Within r2SCAN, orthorhombic Zn3Ni2La in Pnma is found to have a ρ of 7.51 g/cm³, a formation energy ΔE_cp relative to the most competing phases of 66 meV/atom, a cohesive energy (E_coh) of 3.24 eV per atom and a D(E_F) of 0.64 per eV per atom. Within r2SCAN+rVV10, tetragonal SrLi4Cs2Ge24P24 in P4/m is found to have a ρ of 3.75 g/cm³ and a cohesive energy (E_coh) of 3.71 eV per atom. Within r2SCAN, cubic CoScSb in F-43m is found to have a ρ of 6.60 g/cm³, a formation energy ΔE_cp relative to the most competing phases of 129 meV/atom, a cohesive energy (E_coh) of 4.38 eV per atom and a D(E_F) of 1.05 per eV per atom. ZrNb7In20 in Cmcm was studied in r2SCAN, where its ρ equals 8.23 g/cm³, its formation energy ΔE_cp relative to the most competing phases equals -1 meV/atom, its cohesive energy (E_coh) equals 3.69 eV per atom and its D(E_F) equals 0.47 per eV per atom. In experiments on ZnGeP2 (I-42d), the density is 4.17 g/cm³ (chalcopyrite). chalcopyrite ZnGeP2 in I-42d was studied in r2SCAN, where its ρ equals 4.17 g/cm³, its formation energy ΔE_cp relative to the most competing phases equals -40 meV/atom and its cohesive energy (E_coh) equals 3.32 eV per atom. Within r2SCAN+U+rVV10, Cu2Ti5O12 in P2/c is found to have a ρ of 4.40 g/cm³ and a formation energy ΔE_cp relative to the most competing phases of 64 meV/atom. Within r2SCAN, orthorhombic Pt3MgO6 in Cmmm is found to have a ρ of 10.46 g/cm³, a formation energy ΔE_cp relative to the most competing phases of -42 meV/atom and a cohesive energy (E_coh) of 4.71 eV per atom. rhombohedral Ga7Cu2Ir3 in R3m (no spin) was studied in r2SCAN, where its ρ equals 10.83 g/cm³, its cohesive energy (E_coh) equals 4.43 eV per atom and its D(E_F) equals 0.228 per eV per atom. orthorhombic RhPd2Te2Se in Pnma was studied in PBEsol, where its ρ equals 9.19 g/cm³, its formation energy ΔE_cp relative to the most competing phases equals 93 meV/atom and its D(E_F) equals 0.64 per eV per atom. Within r2SCAN, trigonal RhCuSrS3 in P-31m is found to have a ρ of 4.93 g/cm³, a formation energy ΔE_cp relative to the most competing phases of 105 meV/atom and a cohesive energy (E_coh) of 4.39 eV per atom. Within r2SCAN, orthorhombic GaTa in Cmcm is found to have a ρ of 12.87 g/cm³, a formation energy ΔE_cp relative to the most competing phases of 52 meV/atom, a cohesive energy (E_coh) of 5.67 eV per atom and a D(E_F) of 0.21 per eV per atom. cubic HgNa2Te in Fm-3m was studied in r2SCAN+rVV10, where its ρ equals 5.81 g/cm³, its formation energy ΔE_cp relative to the most competing phases equals 69 meV/atom and its cohesive energy (E_coh) equals 2.14 eV per atom. rhombohedral FeLiSiO4 in R3 was studied in r2SCAN+U, where its ρ equals 3.07 g/cm³ and its formation energy ΔE_cp relative to the most competing phases equals 20 meV/atom. Within r2SCAN+U, tetragonal PdNi16Mg15O32 in I4/mmm is found to have a ρ of 5.38 g/cm³ and a formation energy ΔE_cp relative to the most competing phases of 35 meV/atom. Within r2SCAN, LuTe2 in Pnnm is found to have a ρ of 7.03 g/cm³, a formation energy ΔE_cp relative to the most competing phases of 48 meV/atom and a cohesive energy (E_coh) of 4.20 eV per atom. monoclinic CuGa2O4H in P2_1/c was studied in r2SCAN+D4, where its ρ equals 5.72 g/cm³ and its formation energy ΔE_cp relative to the most competing phases equals 18 meV/atom. orthorhombic Co3Fe3BaK in Amm2 was studied in r2SCAN, where its ρ equals 4.66 g/cm³, its formation energy ΔE_cp relative to the most competing phases equals 738 meV/atom, its cohesive energy (E_coh) equals 3.31 eV per atom and its D(E_F) equals 0.51 per eV per atom. tetragonal GaNiCoMn in P4/nmm was studied in r2SCAN, where its ρ equals 8.53 g/cm³, its formation energy ΔE_cp relative to the most competing phases equals 15 meV/atom, its cohesive energy (E_coh) equals 4.22 eV per atom and its D(E_F) equals 0.27 per eV per atom. Experimentally, Li2SnO3 (β, C2/c) has a density of 4.98 g/cm³ (single crystal, X-ray density, X-ray diffraction). Within r2SCAN, monoclinic lithium metastannate in C2/c is found to have a ρ of 5.15 g/cm³, a formation energy ΔE_cp relative to the most competing phases of -49 meV/atom and a cohesive energy (E_coh) of 4.55 eV per atom. triclinic Zr7AgSr16O32 in P-1 was studied in r2SCAN0, where its ρ equals 5.22 g/cm³ and its formation energy ΔE_cp relative to the most competing phases equals 46 meV/atom. orthorhombic HfTl2O3 in Cmcm was studied in r2SCAN, where its ρ equals 9.44 g/cm³, its formation energy ΔE_cp relative to the most competing phases equals 143 meV/atom and its cohesive energy (E_coh) equals 5.27 eV per atom. Within HSEsol, Cd8Zn23InNTe31 in P1 is found to have a ρ of 5.85 g/cm³ and a formation energy ΔE_cp relative to the most competing phases of 29 meV/atom. Within r2SCAN+U, double perovskite strontium nickel molybdate in I4/m is found to have a ρ of 5.80 g/cm³ and a formation energy ΔE_cp relative to the most competing phases of -21 meV/atom. Within r2SCAN+rVV10, triclinic HgSbTeF7 in P-1 is found to have a ρ of 5.75 g/cm³ and a cohesive energy (E_coh) of 3.30 eV per atom.